TiPtAu(110) surface (space group I4mm, no. 107), 4.7 Å thick film
functional: DFT (r2SCAN)
work function Φ: 4.6 eV

MnAlGe (manganese aluminum germanide) (space group Pnma, no. 62), (100) surface, 9.3 Å thick film
functional: DFT-PBEsol
remark: doubtful
work function Φ: 4.4 eV

Ru2Pt3(10-11) surface (space group R-3m, no. 166), 9.4 Å thick film
functional: DFT-PBEsol
work function Φ: 5.2 eV

V4W5(010) surface (space group C2/m, no. 12), 6.5 Å thick film
functional: DFT-PBEsol
work function Φ: 4.9 eV

BaSrCuGe(11-20) surface (space group R3m, no. 160), 6.5 Å thick film
functional: DFT (LDA)
work function Φ: 2.9 eV

SrNi2In2, film, in (001) orientation,, thickness ≈ 10 Å, indices referred to the ordered cell, Sn substituted for the outermost In
functional: HISS+SOC
work function Φ: 4.6 eV

TaPd2(001) surface (space group I4/mmm, no. 139), 8.4 Å thick film
functional: optB88-vdW
work function Φ: 5.2 eV

AgAl3(010) surface (space group Pmmn, no. 59), 8.0 Å thick film
functional: optB88-vdW
work function Φ: 4.3 eV

SrPtZn(11-20) surface (space group P-6m2, no. 187), 10.8 Å thick film
functional: DFT-PBEsol
work function Φ: 3.2 eV

FePd2Zn, film, in (110) orientation,, t ≈ 8 Å, outermost Zn atoms replaced with Ga
functional: vdW-DF-cx
work function Φ: 4.5 eV

L12 TaRh3 (space group Pm-3m), (111) surface, 8.9 Å film
functional: optPBE-vdW
work function Φ: 5.1 eV

Ca3MgIn(001) surface (space group Cmcm, no. 63), 10.9 Å thick film
functional: DFT (r2SCAN)
work function Φ: 3.1 eV

Zr6PdSe2, film, in (10-10) orientation,, thickness ≈ 13 Å, indices referred to the ordered cell, Ti substituted for the outermost Zr
functional: DFT (r2SCAN)
remark: doubtful
work function Φ: 3.3 eV

LaAu2In(10-10) surface (space group P63/mmc, no. 194), 12.5 Å thick film
functional: DFT (r2SCAN)
work function Φ: 3.4 eV

Mg2ScPd2(11-20) surface (space group P-3m1, no. 164), 9.0 Å thick film
functional: TM
work function Φ: 3.8 eV

Hf4SiP (space group P4/mcc), (101) surface, 6.0 Å film
functional: BLYP
work function Φ: 2.7 eV

TiMo3(010) surface (space group Cmmm, no. 65), 4.5 Å thick film
functional: HSEsol
work function Φ: 4.7 eV

CaZr5N6, film, in (010) orientation,, roughly 15 Å in thickness, corresponding to a {110} face of the cubic parent
functional: DFT (LDA)
work function Φ: 3.3 eV

Sr2Sb2Te (space group I4/mmm), (100) surface, 6.4 Å film
functional: DFT-PBEsol
work function Φ: 3.8 eV

Pd5Au (space group C2/m), (010) surface, 16.6 Å film
functional: optB88-vdW
work function Φ: 5.0 eV

TaRuCo(10-10) surface (space group P63/mmc, no. 194), 14.6 Å thick film
functional: BEEF-vdW
work function Φ: 4.2 eV

LaZnAsN(11-20) surface (space group R3m, no. 160), 7.9 Å thick film
functional: hybrid DFT (HSE06)
work function Φ: 4.1 eV

SrAu3(11-20) surface (space group R-3m, no. 166), 11.7 Å thick film
functional: DFT-PBEsol
work function Φ: 4.1 eV

Y4CoPd(001) surface (space group C2/c, no. 15), 10.2 Å thick film
functional: DFT (r2SCAN)
work function Φ: 3.0 eV